First-principles data

| formula | method | remark | binding energy of the free neutral atom to the sheet (positive if bound) [eV] |
|---|---|---|---|
| single-atom Al adsorbate on the Se face of unsupported Janus 2H MoSSe monolayer | HSE06 | depends on the cell's size; not checked against measurements | 0.97 |
| Nb adatom on a freestanding 2H-WS2 monolayer | r2SCAN+rVV10 | the same atoms are lower as another defect; not checked against measurements | 2.08 |
| Al/arsenene (adatom on a free-standing β-phase monolayer) | rev-vdW-DF2 | depends on the cell's size; not checked against measurements | 1.52 |
| Sc adatom on a freestanding 2H-MoSe2 monolayer | rev-vdW-DF2 | the same atoms are lower as another defect; not checked against measurements | 1.92 |